Computed values

At the r2SCAN level, HfTi2Al (space group Cmcm) shows an atomic volume of 18 Å³ per atom.